Simulation summary

1. Fe$_{3}$Pt (space group Cmcm, no. 63): r2SCAN meta-GGA average net Bader charge per Fe atom 0.36 e, average net Bader charge per Pt atom -1.07 e
2. C$_{4}$H$_{7}$AsO$_{2}$S$_{2}$ (space group Fdd2, no. 43): HSE06 hybrid DFT calculated energy band gap 4.36 eV
3. Li$_{2}$Ca$_{2}$Si$_{2}$O$_{7}$ (space group P6$_{1}$22, no. 178): r2SCAN meta-GGA 11 component of the elastic stiffness tensor in Voigt notation 148 GPa, 12 component of the elastic stiffness tensor in Voigt notation 64.2 GPa, 13 component of the elastic stiffness tensor in Voigt notation 45.6 GPa, 33 component of the elastic stiffness tensor in Voigt notation 205 GPa, 44 component of the elastic stiffness tensor in Voigt notation 53.8 GPa
4. Sr$_{2}$Ni$_{2}$Ir (space group Immm, no. 71): r2SCAN meta-GGA density of states at the Fermi energy 0.57 per eV per atom